CCSD(T)//ωB97X-D3(BJ) predicts that the gas-phase dissociative ionization e⁻ + TeCl(OiPr) → Te(OiPr)⁺ + Cl + 2 e⁻ (remark: not checked against measurements) has a minimum energy thermochemically required for the reaction at 0 K of 10.77 eV.